NiCoFe in Pnma, No. 62 by PBEsol+DMFT → largest lasting moment of a d shell in the paramagnet 1.831 μB, largest instantaneous moment of a d shell 2.392 μB
Fe3TiHfSb2 in Cm, No. 8, Cm order by HSE06 → density 10.02 g/cm³, mean distance to the nearest neighbour 2.540 Å, lattice constant a 7.298 Å, lattice constant b 12.64 Å, lattice constant c 7.285 Å, β of the conventional cell 109.4 °
BiSnAu2 in P-6m2, No. 187 by PET-OMat-S (machine-learned potential) (remark: without LO-TO splitting) → highest zone-center phonon 140 cm⁻¹
MgIn2Se4 in I-4 by HSE06+D3 → volume 28.3 Å³ per atom
H4NI phase III by HSE06+D3(BJ) → theoretical band gap 4.85 eV
La2Mo2C3 in C2/m, +3% biaxial strain in the (100) plane by LAK → theoretical band gap 0.00 eV
AlYC in Cmcm, No. 63 by HSE06 → density of states within about 0.2 eV of the Fermi level 0.097 states/eV per atom
CoZnCsH6 in P312, No. 149 by PBEsol → shear modulus (Hill average) 16.10 GPa, Young's modulus (Hill average) 42.49 GPa, elastic constant C11 81.16 GPa, elastic constant C12 33.38 GPa, elastic constant C13 15.35 GPa